PBEsol run on AgAl3 (Cmmm), In substituting for Al (next to 4 Ag and 8 Al), 1 in 24 finished: lattice constant a = 5.674 Å, lattice constant b = 8.044 Å, lattice constant c = 2.897 Å, mean distance from the doped site to its 12 nearest neighbours = 2.922 Å, change in volume per atom = 1.510 %